| Formula | Symmetry | System | Functional | Result |
|---|---|---|---|---|
| AsLaS | Pnma, no. 62 | - | hybrid DFT (HSE06) | calculated E_g (direct) 0.72 eV; calculated energy gap including spin-orbit interaction 0.61 eV |
| AgCsHfSSe2 | P21/m, no. 11 | - | r2SCAN+rVV10 | lowest formation energy of an A_B + B_A antisite defect pair 1.50 eV |
| CdB6O10 | P213 | - | DFT (r2SCAN) | calculated VBM–CBM gap 4.73 eV |
| nickel dinitrate | P-1, no. 2 | - | r2SCAN+U+rVV10 | rigidity modulus 18 GPa; Young's modulus 45 GPa |
| ordered Mg0.5Cd0.5BeTe2 | Pc, no. 7 | carriers: holes | hybrid DFT (HSE06) | hole mass m_h along the lowest-mass direction with the HSE06 hybrid functional 0.39 mₑ; m_h* in the heaviest direction (HSE06) 1.00 mₑ; assured m*_DOS,h (HSE06) 0.52 mₑ; valence-band N_v*K* at the HSE06 level 0.9; assured N_v*K* for holes (HSE06) 0.9; smallest HSE06-calculated vertical energy distance from the hole band to the next band near the VB edge 0.05 eV |
| ordered Sn0.1Ge0.9 | P2/c, no. 13 | (101) slab | r2SCAN+rVV10 | surface energy γ 1.19 J/m² |
| ordered K0.75Li0.25NbO3 | P4mm, no. 99 | - | DFT (r2SCAN) | magnetic moment 0.00 μB/atom |
| F11H3O14Y14 | R3, no. 146 | site: Y1 | PBEsol, at the ground state's structure | estimated depth of the Ce³⁺ 5d level below the conduction band edge 0.84 eV |